DFT results

r²SCAN on r²SCAN+rVV10 geometries run on clean Ta(110) surface, surface Ta atom (bonded to 10 Ta, and to Cl and Al of the adsorbate; 0.1 Å above the adsorbate-free surface's top heavy atom; one of 2 alike) beside the adsorbed product of the step AlCl3 → AlCl2* + Cl*, coverage = 0.81/nm2 (remark: the product may have lower forms) finished: Bader charge on Ta in the ground state = 0.16 e, Bader charge of Ta with the core hole (hole charge included) = -0.59 e, range of initial-state Ta 4f7/2 core-level shifts among like atoms (max − min) = 0.16 eV